Simulation summary

With r2SCAN meta-GGA, we obtain for Sr2CN2ClBr (Cm) a formation energy of -1.77 eV/atom.
With RPA@PBEsol, we obtain for GaNi2Ag (P4/mmm) (remark: doubtful: it includes the strain energy of another functional's geometry) a formation energy of -0.11 eV/atom.
Calculations on TaLu2LiO6 (P21/c) with r2SCAN meta-GGA yield a formation energy of -3.39 eV/atom.
Calculations on LaLiAuAg (R3m) with DFT (PBEsol) yield a formation energy of -0.35 eV/atom.
With AM05, we obtain for InScLaN3 (P2/m) (remark: doubtful: it includes the strain energy of another functional's geometry) a formation energy of -1.04 eV/atom.
With SevenNet-0 (machine-learned potential), we obtain for Pd3Mo (I4/mmm) a formation energy of -0.14 eV/atom.
With r2SCAN meta-GGA, we obtain for Sr3BSbO3 (P63/mmc) a formation energy of -2.59 eV/atom.
Calculations on Mn2ScSi2 (I4/mmm) with MACE-MPA-0 (machine-learned potential) yield a formation energy of -0.61 eV/atom.
With PET-OMat-S (machine-learned potential), we obtain for LaNa2CsBr6 (R3) a formation energy of -1.93 eV/atom.
With vdW-DF3-opt1, we obtain for Ta2Hf (P-6m2) a formation energy of 0.24 eV/atom.
With OFR2, we obtain for AuSiAs (R3m) a formation energy of -0.05 eV/atom.
Calculations on MoCoN2 (P63mc) with HSE06 hybrid DFT (remark: doubtful) yield a formation energy of -0.35 eV/atom.
Calculations on PdNiGe (P4/nmm) with SevenNet-0 (machine-learned potential) yield a formation energy of -0.48 eV/atom.
Calculations on CrHf5 (P4/mmm) with AM05 (remark: doubtful: it includes the strain energy of another functional's geometry) yield a formation energy of 0.15 eV/atom.
Calculations on Au2Ag2SnSb (R3m) with PET-OMAD-S (machine-learned potential) yield a formation energy of 0.00 eV/atom.
Calculations on CdHg3S2Te2 (R3m) with vdW-DF2 yield a formation energy of -0.09 eV/atom.